{"formula": "zirconium disilicide (ZrSi2)", "sg": "#63", "case": "suspended 0.93 nm diameter [100]-oriented nanowire, 15 atoms/cell, cell formula Zr5Si10", "xc": "RPBE on rescaled r2SCAN geometries", "remark": "not checked against measurements; partly reconstructed from the ideal cut", "energy per atom relative to the bulk crystal at 0 K [eV per atom]": 0.714, "surface excess energy based on nominal area at 0 K [J/m^2]": 1.57}
{"formula": "I in place of one Ni atom 3.4 Å below the ferromagnetic Ni(100) surface", "xc": "r2SCAN+rVV10 on rescaled rev-vdW-DF2 geometries", "remark": "the same calculation in rev-vdW-DF2 missed its lab check on pure metals", "formation energy of substitutional I on the Ni site, with μ_I from gas-phase HI − ½ H2 and μ_Ni from ferromagnetic bulk Ni [eV]": 2.59, "E_segr from a like site at 5.2 Å depth to this site (negative if exothermic) [eV]": -0.03}
{"formula": "In-Ga-Zn oxide (amorphous, 1:3:6 metal atomic ratio)", "case": "O atom (bonded to 2 Ga and 1 Zn; 2.66 Å from the defect) at interstitial H (charge -1; as a hydroxyl; nearest metals Ga at 2.5 Å, Zn at 2.7 Å, Ga at 2.8 Å, Zn at 2.9 Å and In at 2.9 Å)", "xc": "r²SCAN", "remark": "such values missed their lab check; a learned potential made the glass; metals trap two of the electrons, and in HSE06 such forms are almost never as stable as charge +1; includes a lasting rearrangement of the glass", "¹⁷O quadrupolar coupling constant C_Q [MHz]": 6.52, "asymmetry parameter of the nuclear quadrupole interaction": 0.32}
{"formula": "bare rutile TiO2(110)", "case": "ordered monolayer of the carboxylic acid C13H26O2 (R-COOH → RCOO* + H*, R = dodecyl, H* on a surface anion), 2.61 molecules per square nanometre, with 1 in the computational cell", "xc": "optB88-vdW on rev-vdW-DF2 geometries", "remark": "not checked against measurements; sensitive to the slab's thickness", "energy of reaction per attached molecule starting from the unfunctionalised substrate and the gas (negative if downhill) [eV]": -3.08}